β-Si3N4, P_Si center, net spin 0 μB at charge +1 and 1 μB at charge 0
functional: r2SCAN + one-dimensional multiphonon theory with HSE06 coupling
remark: one charge is never the lowest (negative U); such values missed their lab check badly, and real capture can be far faster
direct nonradiative multiphonon hole capture cross section at T = 300 K, initial charge state 0: 3.3e-21 cm²

bare Ru(0001), reaction RuCp2 → C10H9Ru* + H* (by C-H scission; RuCp2 = bis(cyclopentadienyl)ruthenium) at a full inhibitor layer of aniline (bound by aniline → C6H6N* + ½ H2; 1.9 per nm²), less one molecule per cell,, 1.57 nm² cell
functional: optB88-vdW//r2SCAN+rVV10
remark: not checked against measurements
apparent activation energy relative to the separated reactants: -1.14 eV
activation barrier relative to the adsorbed state: 0.82 eV
transition-state destabilization by the inhibitor (positive if raised), inhibited minus uninhibited surface at their respective best sites: 0.41 eV
E(adsorbed products) − E(separated reactants): -1.68 eV

the gas-phase dissociative electron attachment e⁻ + SiHFI2 → SiHI2 + F⁻
functional: B2GP-PLYP-D3(BJ)//ωB97X-D3(BJ)
remark: not checked against measurements
thermochemical threshold at 0 K: 2.88 eV

Si-terminated HfSi(210) (lattice constants b < c < a) with adsorbed HfCl3
functional: r2SCAN+rVV10//rev-vdW-DF2
remark: the same calculation in rev-vdW-DF2 missed its lab check on binding energies
ΔG_ads (harmonic approximation, 200 °C, 10 Pa): -2.61 eV
ΔG_ads (harmonic approximation, 300 °C, 10 Pa): -2.33 eV
ΔG_ads (harmonic approximation, 400 °C, 10 Pa): -2.06 eV

[Ru(NO3)(OH)(H2O)4]⁺ cation in water, octahedral, doublet, ligand bound by 1 O; ligand, in any protonation state: nitrate
functional: ωB97M-V/SMD//B3LYP-D4 with 12 explicit outer waters
net intrinsic atomic orbital charge of the outer-sphere water molecules: 0.42 e

amorphous Si2N2O with 1.7 NH2, 3.4 OH and 3.4 NH per nm², surface Si atom (bonded to O and 3 N; 3.4 Å below the surface's top heavy atom; one of 3 alike)
functional: r2SCAN on r2SCAN+rVV10 geometries
remark: one small patch, and a learned potential made the glass; the surface is metastable, as it has a lower form
Q_Bader of Si (ground state): 3.13 e
QTAIM charge of Si in the presence of the core hole, including the hole's charge: 3.17 e
spread of the Si 2p3/2 initial-state shifts across like atoms (highest minus lowest): 0.13 eV

amorphous In-Ga-Zn oxide (In:Ga:Zn = 1:1:4), O atom (bonded to 4 Zn; 3.66 Å from the defect) at an O vacancy (charge 0; the missing O was bonded to 1 In, 1 Ga and 1 Zn; nearest metals In at 1.9 Å, Zn at 2.0 Å, Ga at 2.0 Å, Zn at 3.2 Å and Zn at 3.3 Å)
functional: DFT (r2SCAN)
remark: such values missed their lab check; a learned potential made the glass; it may ionize in a larger cell
C_Q (e²qQ/h) of ¹⁷O: 2.30 MHz
EFG asymmetry parameter η: 0.10

monolayer H-MoSTe (Te–Mo–S, Te side down) stacked on monolayer WSe2 in the AbA CbC configuration, sites lettered from the bottom, anions in capitals, strained to a common lattice
functional: optB86b-vdW
remark: not checked against measurements; sensitive to the choice of valence shells
total energy relative to the AbA BaB configuration: 37.53 meV per unit cell
interlayer spacing d (between the facing atomic planes): 3.550 Å

pristine InP (110) facet, surface P atom (bonded to H and 3 In; 0.4 Å below the adsorbate-free surface's top heavy atom) beside reacted HBr (split into Br (on In) and H (on P)), coverage 0.68 per nm²
functional: PBEsol ΔSCF on r2SCAN+rVV10 geometries
remark: its lab check passed, but had no case like this; other products may be lower
P 2p3/2 core-level binding energy (CLBE, from the surface's pre-adsorption vacuum level, aligned to one measured peak): 134.26 eV
P 2p3/2 BE shift from the substrate signal: 0.75 eV

Si vacancy near the interface of SiO2 on 4H-SiC(11-20), 3.8 Å into the 4H-SiC from interface 2, at a site bonded to 4 C
functional: hybrid DFT (HSE06)
remark: one site in one model; the defect moves or rebonds away from this site; this method missed its lab check
thermodynamic charge-state transition energy (+2/+1) measured from the valence band top of 4H-SiC: 1.26 eV
+2/+1 transition level below the CBM of 4H-SiC: 1.87 eV
ε(+2/+1) − E_VBM, a-SiO2: 3.38 eV
E_C − E_t (+2/+1, a-SiO2): 4.09 eV
thermodynamic charge-state transition energy (+1/0) measured from the valence band top of 4H-SiC: 2.04 eV
+1/0 transition level below the CBM of 4H-SiC: 1.10 eV

[Zn(H2O)6]²⁺ + C3H6NO2⁻ = [Zn(C3H6NO2)(H2O)4]⁺ + 2 H2O (aqueous), ligand, in any protonation state: L-alaninate
functional: LC-ωPBE-D3(BJ)/SMD//B3LYP-D4 with no outer waters
remark: the same calculation in ωB97M-V/SMD missed its lab check; the method's mean absolute error on like measurements is 8.8 log units
log K for binding at 25 °C: 14.4

MoSi2(10-11) surface reaction CH3CH2CH* → CH3CH2C* + H* (hexagonal crystal structure, Si-terminated slab)
functional: optB88-vdW//rev-vdW-DF2
remark: not checked against measurements
reaction energy relative to isolated adsorbed species, without coadsorbate interactions: 0.25 eV

InGaZnO4 in the amorphous phase, O atom (bonded to 1 Ga and 3 Zn; 2.94 Å from the defect) at an O vacancy holding two H (charge 0; as two H on metals; the missing O was bonded to 2 In, 1 Ga and 1 Zn; nearest metals In at 2.1 Å, Zn at 2.2 Å, Ga at 2.3 Å, In at 2.6 Å and Zn at 3.0 Å)
functional: DFT (r2SCAN)
remark: not checked against measurements; a learned potential made the glass; with the core hole its sign may differ
O 1s XPS binding energy shift (initial-state approximation) referenced to the mean of all O sites in the defect-free film: 0.41 eV
defect-induced initial-state shift in the O 1s binding energy of the same atom: 0.23 eV

clean W(110) surface, reaction Hf(MeCp)2Me(OMe) → C14H19HfO* + H* (by C-H scission; Hf(MeCp)2Me(OMe) = methoxo(methyl)bis(methylcyclopentadienyl)hafnium) at a full inhibitor layer of pyridine (bound by pyridine → C5H4N* + ½ H2; 4.7 per nm²), 1.48 nm² cell, gas at 10 Pa
functional: transition-state theory on rev-vdW-DF2//r2SCAN+rVV10
remark: not checked against measurements; a product has no bond to the surface, and might desorb; the inhibitors move aside, over an unknown barrier; with estimated vibrations
log10 of the net rate per site in s⁻¹ at 150 °C, ignoring competing reactions: -27.5
log10 of the net rate per site in s⁻¹ at 250 °C, ignoring competing reactions: -23.1
log10 of the net rate per site in s⁻¹ at 350 °C, ignoring competing reactions: -20.1

pyridine adsorbed on hydroxylated rutile SnO2(110), with 4.7 terminal OH and 4.7 bridging OH per nm², coverage 0.78 per nm², intact
functional: r2SCAN+rVV10
surface distortion energy: 0.17 eV
deformation energy of the adsorbate: 0.01 eV
E_int between the deformed adsorbate and surface: -0.92 eV
E_ads,nl (nonlocal dispersion part of the adsorption energy): -0.34 eV

amorphous SiBCN with 8% H (modelled as Si28B24N54C8H10), reaction B-N + H2O → B-OH + H-N of one molecule with one B-N bond, mean over 3 typical bonds
functional: r2SCAN+rVV10
remark: this method missed its lab check on reaction energies; the glass is a bond-switching model; this glass's gap and easiest reactions may be those of defects; many such bonds gave no path; at some sites the attacked bond doesn't fully break
overall reaction energy from the free gas molecule and guest-free glass to the product (negative if downhill): -0.39 eV

oxygen vacancy in amorphous In–Zn–O (In:Zn = 1:3), 153-atom sample no. 4, Fermi level at the conduction band minimum, against ½O2
functional: DFT (r2SCAN)
remark: a learned potential made the glass; not checked against measurements
E_form,min + E_mig (long-range), charge +2: 2.99 eV

H2O on a-SiO2 with 4.1 F per nm², coverage 0.69 per nm², intact
functional: CCSD(T)-corrected RPA+rSE//r2SCAN+rVV10
remark: not checked against measurements; one small patch, and a learned potential made the glass; the surface is metastable, as it has a lower form
adsorption energy, negative when adsorption is favourable: -0.32 eV

isolated neutral O–Fe diatomic system, lowest electronic state found, classical scattering by the repulsive part of the potential, by centre-of-mass energy
functional: scalar-relativistic CCSD(T)
remark: not checked against measurements
MTCS at 100 eV: 1.94 Å²
MTCS at 300 eV: 1.15 Å²
MTCS at 1000 eV: 0.585 Å²
MTCS at 3000 eV: 0.252 Å²

In on free-standing 1L h-BN with a V_B whose 3 under-coordinated rim atoms are replaced by O
functional: r2SCAN+rVV10
remark: not checked against measurements
E_b for penetration through the sheet, from the landing site: 4.86 eV

Σ75 (7-51)[11-2] symmetric tilt grain boundary in fcc Rh
functional: DFT (PBEsol)
remark: not checked against measurements
work of separation (W_sep): 4.48 J m-2

near-interfacial V_Si center in a HfO2-on-Si(001) stack, 1.7 Å into the Si from interface 1, the upper (001) face of Si against HfO2, at a site bonded to 4 Si
functional: TASK
remark: one site in one model; includes a wider rearrangement of the stack; not converged with the cell's size; the same calculation in HSE06 missed its lab check
+1/-1 trap level above the silicon valence band edge: 0.89 eV

amorphous Al2O3 with 7.2 OH per nm², C atom (in CH3; bonded to 3 H, and to O of the surface) of reacted CH2 (turned into CH3 (with H from the slab, on O)), coverage 0.90 per nm²
functional: HSE06 ΔSCF on r2SCAN+rVV10 geometries
remark: one small patch, and a learned potential made the glass; the surface is metastable, as it has a lower form; other products may be lower
C 1s core-level binding energy (CLBE, from the surface's pre-adsorption vacuum level, aligned to one measured peak): 291.75 eV

rutile TiO2 (#136), P_Ti center, in the growth that favours it most, with chemical potentials relative to the elements of 0 eV for P and -3.14 eV for Ti
functional: r2SCAN with HSE06 band edges + a polaron self-interaction correction
remark: not checked against measurements
defect formation energy at the valence band maximum (q = 0): 2.23 eV

TiN(001)/m-HfO2(010)/TiN(001) stack with 3.7 extra O atoms per nm², added Al atom (bonded to 1 O at 1.84 Å and 5 N at 2.03 to 2.28 Å; in the electrode's outer plane) at Al on Ti's site (in the electrode's outer plane) in a stack
functional: PBEsol ΔSCF on r2SCAN geometries
remark: atoms' shifts narrowly missed their lab check; one small model of the interface; the oxide's binding energies are probably too high
Al 2p binding energy relative to the Fermi level, calibrated to one measured line: 74.45 eV

the reaction CCHCHC(C)O* → CCHCHCC* + O* on Ir(211)
functional: optB88-vdW//rev-vdW-DF2
remark: the same calculation in rev-vdW-DF2 missed its lab check; the barrier may be far too high, as the path may not begin at the reactant's lowest pose
intrinsic activation energy of the surface step, from the adsorbed reactant: 1.40 eV

Nb substituting for Pt in free-standing monolayer 1T-PtSe2
functional: hybrid DFT (HSE06)
remark: such sites, shapes and spins missed their lab check
nearest-neighbour Nb–Se distance in charge state -1: 2.45 Å
Bader charge of the Nb atom in charge state -1: 1.66 e

wurtzite Ga0.75Sc0.25N with 4.17% Lu on the cation sublattice, stress-free, one quasi-random Ga34Sc12Lu2N48 cell, single domain
functional: DFT (r2SCAN)
remark: not checked against measurements
piezoelectric constant e33: 1.56 C/m2
piezoelectric constant e31: -0.50 C/m2
piezoelectric constant e15: -0.25 C/m2
e31,eff of a substrate-clamped thin film: -1.24 C/m2

isolated neutral Sr–Pb diatomic system, lowest electronic state found
functional: scalar-relativistic r2SCAN
HOMO energy at 0.35 Å: -3.98 eV
HOMO energy at 0.4 Å: -2.33 eV
HOMO energy at 0.45 Å: -3.19 eV
HOMO energy at 0.5 Å: -3.40 eV
HOMO energy at 0.6 Å: -3.56 eV
HOMO energy at 0.7 Å: -4.08 eV

OH-terminated amorphous Ta2O5 (4.7 OH nm⁻²), MoO2Cl2 adsorbed on a full inhibitor layer of (dimethylamino)trimethylsilane (bound by SiMe3(NMe2) + H* → SiC3H9* + C2H7N; 3.9 per nm²), less one molecule per cell,, 1.27 nm² cell, gas at 10 Pa
functional: transition-state theory on r2SCAN+rVV10
remark: not checked against measurements; one patch of a glass that a learned potential made; the slab has a lower form; with estimated vibrations
lg θ_eq for molecular adsorption at 400 °C, with no reactions considered: -7.4

tetragonal (P42/nmc) Hf0.5Zr0.5O2 with In on 18.8% of the cation sites and compensating vacancies on 4.69% of the O sites, stress-free, one quasi-random Hf13Zr13In6O61 cell
functional: hybrid DFT (HSE06)
remark: not checked against measurements; the tetragonal cell is distorted, and is tetragonal only on average; nearer to cubic than to tetragonal
shortest lattice parameter of the pseudocubic cell: 5.106 Å
pseudocubic lattice parameter b_pc, with a_pc ≤ b_pc ≤ c_pc: 5.108 Å
largest pseudocubic lattice parameter: 5.130 Å

isolated neutral He–Cd diatomic system, lowest electronic state found, spin-unrestricted
functional: scalar-relativistic r2SCAN
twice the total spin projection (2S_z) at 2.2 Å: 0.00
twice the total spin projection (2S_z) at 2.4 Å: 0.00
twice the total spin projection (2S_z) at 2.6 Å: 0.00
twice the total spin projection (2S_z) at 2.8 Å: 0.00
twice the total spin projection (2S_z) at 3 Å: 0.00
twice the total spin projection (2S_z) at 3.25 Å: 0.00